Within r2SCAN+rVV10, a top Ni atom (originally bonded to 5 F) carrying 1 Br (the surface has 1 F fewer) on NiF₂(110) (surface area of 1.20 nm² per cell) (remark: a state may be metastable) is found to have a Bader partial charge on the nickel atom of 1.36 e, an outward displacement of the Ni atom of 0.02 angstrom, a shortest Ni–surface bond length of 1.95 angstrom and a number of bonds still linking the Ni atom to the surface of 4.